c-Si, Sb at a substitutional site complexed with the Si self-interstitial (Sb(Si)–Siᵢ), net magnetization 1 μB (q = 0), 0 μB (q = -1)
functional: HISS
remark: it has rearranged away from the named sites; such barriers missed their lab check, and real ones can be far lower
height of the crossing point above the initial-state minimum in the configuration coordinate diagram, electron capture at q = 0: 1.20 eV
Eb (Marcus), electron capture, q = 0: 0.53 eV

HfO2 in Pca21, Al on Hf's site next to Si on Hf's site, charge 0, spin 1/2, about C1 symmetry
functional: PBEsol on HSE06 geometries
remark: a lower, rearranged state exists; the electron may be partly the host's own
net unpaired spin on all aluminum atoms combined: -0.01 electrons
net unpaired spin on all hafnium atoms combined: -0.01 electrons
net unpaired spin on all oxygen atoms combined: 1.02 electrons
net unpaired spin on all silicon atoms combined: 0.00 electrons

amorphous ternary oxide containing indium and gallium in a mole ratio of 1 to 2, In atom (bonded to 6 O; 3.35 Å from the defect) at an O vacancy (charge 0; the missing O was bonded to 1 In and 2 Ga; nearest metals Ga at 1.5 Å, In at 1.5 Å, Ga at 2.5 Å, Ga at 3.3 Å and In at 3.4 Å)
functional: LAK on r2SCAN geometries
remark: such values missed their lab check, which had only other elements; a learned potential made the glass
QCC C_Q for In-115: 218 MHz

Ni2Al3 in P-3m1, F trapped at a vacancy of Ni, F next to 2 Al
functional: RPBE on rescaled r2SCAN geometries
remark: not checked against measurements
binding energy of interstitial fluorine to the vacancy excluding ZPE (positive for attraction): 0.93 eV
F–vacancy binding energy (relative to interstitial F, positive for attraction, with r2SCAN ZPE correction): 0.93 eV

amorphous ternary oxide containing indium and gallium in a mole ratio of 3 to 1, Ga atom (bonded to 4 O; 3.87 Å from the defect) at an O vacancy (charge 0; the missing O was bonded to 3 In; nearest metals In at 1.6 Å, In at 1.8 Å, In at 2.3 Å, Ga at 3.6 Å and In at 3.8 Å)
functional: LAK on r2SCAN geometries
remark: such values missed their lab check; a learned potential made the glass; the sign means little, as η is near 1
⁷¹Ga NMR quadrupolar coupling parameter C_Q: 18.4 MHz

Zn substituting for Al at the Σ3 (111)[11̄0] symmetric tilt grain boundary in CsCl-type RuAl, segregant areal density 6.49 nm^-2
functional: LAK + Landauer transport
remark: the same calculation in r2SCAN missed its lab check on pure metals' clean boundaries; may not be converged
additional specific resistance due to the solute: -0.18 fΩ m²
area-normalized resistance: 1.34 fΩ m²
mean probability of electron backscattering at the interface: 65.1 %
areal Landauer conductance: 0.4837 ×10¹⁵ S/m²

HF-loaded (1.0 per nm²) GaN(101̄0) with one OH bound to each top Ga and one H bound to each top N, cell area 0.99 nm²
functional: r2SCAN+rVV10
remark: a rebuilt layer, which a real surface needn't reach
mean QTAIM (Bader) atomic charge of added H bonded to 1 N: 0.37 e
mean bonded H-N interatomic distance, added H attached to 1 N: 1.012 Å

wurtzite AlN, B replacing Al complexed with Si replacing Al (B(Al)–Si(Al)), charge 0, C1 symmetry, atom: the defect's Si, with 4 N as neighbours
functional: DFT (r2SCAN)
largest wavenumber from the one-atom partial Hessian (rest of the lattice frozen): 626 cm⁻¹
Einstein wavenumber along the intermediate principal axis (all other atoms fixed): 533 cm⁻¹
lowest principal Einstein frequency of the atom with the rest of the lattice held fixed: 526 cm⁻¹

SiO₂ on polar 4H-SiC surfaces, C atom (bonded to 1 C at 1.69 Å and 3 Si at 1.91 to 1.96 Å; bonded to the added C; 6.4 Å into the 4H-SiC from the interface at the Si face (0001) of 4H-SiC) at C on Si's site (charge 0; 5.8 Å into the 4H-SiC from the interface at the Si face (0001) of 4H-SiC) in a stack
functional: PBEsol ΔSCF on HSE06 geometries
remark: atoms' shifts narrowly missed their lab check; one small model of the interface
C 1s XPS chemical shift from the mean binding energy in the defect-free 4H-SiC interior: 0.61 eV
initial-state term of the C 1s XPS chemical shift, measured from the mean peak position within the 4H-SiC of the defect-free model: 0.79 eV
final-state shift ΔE_final(C 1s) vs. the mean line inside defect-free 4H-SiC: -0.18 eV

zinc-blende GaAs in F-43m, N on As's site next to Si on Ga's site, charge 0, spin 1/2, about Cs symmetry, nucleus: Si with 1 N at 1.83 Å and 3 As at 2.45 to 2.46 Å, part of the defect and with the most spin
functional: hybrid DFT (HSE06)
remark: this charge is never the stable one; probably depends on the cell's size; the isotropic part lacks core polarization
isotropic hyperfine constant a(²⁹Si): -334 MHz
anisotropic part b of the silicon-29 hyperfine interaction (where A∥ = a + 2b): -1.80 MHz

gas-phase electron-impact dissociative ionization Mn(CF₃)(CO)₅ + e⁻ → CF₃⁺ + Mn(CO)₅ + 2e⁻
functional: B2GP-PLYP-D3(BJ)//ωB97X-D3(BJ)
remark: not checked against measurements
thermochemical threshold Eth(0 K): 11.01 eV

beta-Ga2O3 in C2/m, In on Ga's site next to Mg on Ga's site, charge +1, spin 1, on the Ga site with 6 O at a mean 2.00 Å and the Ga site with 6 O at a mean 2.00 Å, about C1 symmetry, nucleus: O with 2 Ga at 1.92 to 2.12 Å and 1 Mg at 2.15 Å, with the most spin
functional: DD-PBE0 on HSE06 geometries
Fermi contact hyperfine coupling a_iso of ¹⁷O: -26.8 MHz
¹⁷O anisotropic HFCC A_aniso (A∥ = A_iso + 2A_aniso): -65.7 MHz
nuclear quadrupole coupling constant of ¹⁷O: -14.4 MHz
Voronoi spin population of the atom: 0.893 electrons

reaction OH* → H* + O* on Ru/Si-terminated CsCl-type RuSi(110) precovered with 13.4 O per nm², A = 0.97 nm²
functional: harmonic transition-state theory on optB88-vdW//rev-vdW-DF2
remark: the same calculation in rev-vdW-DF2 missed its lab check on clean surfaces' barriers; the surface itself rearranges; the layer rearranges into a lower form than its reference; the layer has a lower arrangement that the search missed; the barrier may be too high, as the path starts above the reactants' lowest state; counts from the reactant's rearranged layer; the top may be too high, as its layer is in a higher form than the reactant's; may include a further rebuilding of the surface
log10(k1/s⁻¹), forward step, T = 200 °C: -7.8
log10(k1/s⁻¹), forward step, T = 300 °C: -4.3
log10(k1/s⁻¹), forward step, T = 400 °C: -1.8

solid Zn2(C7H14NS2)4 (C7H14NS2 has SMILES CCCCN(CC)C(=S)[S-]), molecular crystal, space group Pbca, 4 formula units per primitive cell, an ordered model of a disordered crystal
functional: rev-vdW-DF2
ρ_calc: 1.410 g cm⁻³
minimum lattice parameter, min(a, b, c): 11.680 Å
length of the second-longest crystallographic axis: 14.173 Å
lattice constant along the longest cell axis: 23.797 Å

clean Ge(100)-p(2×2) with buckled dimers, C atom (bonded to 2 H, C and Al; one of 3 alike) of intact adsorbed AlEt3, adsorbate coverage of 0.78 per nm²
functional: r2SCAN ΔSCF on r2SCAN+rVV10 geometries
remark: not checked against measurements; at best metastable, as a reacted form is lower
carbon 1s core-electron binding energy shift (ΔCEBE) from C bonded to 2 H, C and Al in an isolated Al(C₂H₅)₃ molecule: -1.67 eV
initial-state effect on the C 1s BE shift, referenced to C with 2 H, C and Al neighbours in gas-phase triethylaluminium: 0.05 eV
ΔBE_FS of C 1s relative to C bonded to 2 H, C and Al in gaseous TEAl: -1.72 eV

oxygen vacancy (V_O) in amorphous indium silicon oxide with In:Si = 5:1, averaged over sites
functional: hybrid DFT (HSE06)
remark: a learned potential made the glass; not checked against measurements
Em,min for one vacancy hop, q = +2: 0.71 eV